Computed values

We ran DFT-PBEsol on the F₆SnSr(001) surface (Fm-3m, no. 225) (4.4 Å thick film) and found that its E_vac − E_VBM is 8.68 eV.
When Cu₁₂GaGe₃ (Fmm2, no. 42) is calculated with DFT-r2SCAN, the ρ is 8.843 g/cm^3, the mean NN distance is 2.565 Å, the length of lattice vector a is 8.359 Å, the b is 10.45 Å, the length of lattice vector c is 9.027 Å and the average distance between Ge and its 12 nearest neighbours is 2.595 Å.
We ran vdW-DF-cx on the Cd₄S₄TeZn(11-20) surface (R3m, no. 160) (4.1 Å thick film) and found that its conduction band minimum below the vacuum level is 3.44 eV.
When the (111) surface of Cs2PoAt6 (Fm-3m) (6.9 Å film) is calculated with DFT-r2SCAN, the conduction band minimum below the vacuum level is 4.08 eV.